Calculated properties

Crystal; Space group; System; Functional; Remark; ω_max(Γ) [cm⁻¹]
tetragonal PtSi; P4/nmm; -; HSEsol+SOC; without LO-TO splitting; 413
tetragonal CsKNa2Te2; P4mm; +2.4% biaxial strain parallel to (110); PET-OMat-S (machine-learned potential); without LO-TO splitting; 167